An Os atom occupying a Mo lattice site (Os_Mo) in tetragonal Mo1 Si2 (I4/mmm, tetragonal) was studied in r2SCAN (remark: not checked against measurements; may not be converged with the cell's size), where its dissolution energy of Os with elemental bulk Os and Mo as reference states equals 0.83 eV.
Within RPBE//rev-vdW-DF2, the reaction MoCpN(CO)* → MoCpN* + CO* on Mo(110) precovered with 10.7 O per nm² (surface cell area 1.12 nm²) (remark: the layer rearranges into a higher form than its reference, and a lower one may exist; the layer has a lower arrangement that the search missed; the barrier may be far too high, as the path may not begin at the reactant's lowest pose) is found to have an activation energy from the adsorbed reactant of 1.36 eV.